Computed values

1. [BaCl(OH)(H<sub>2</sub>O)<sub>7</sub>] dissolved in water, distorted tricapped trigonal prismatic, singlet: ωB97M-V/SMD//B3LYP-D4 with no outer waters q<sub>IAO</sub>(Ba) 1.82 e, net charge on the Cl ligand from IAO population analysis -0.86 e, average intrinsic atomic orbital (IAO) charge per coordinated water molecule -0.05 e, OH ligand charge (IAO) -0.59 e, net atomic charge of the most positive H from IAO population analysis 0.424 e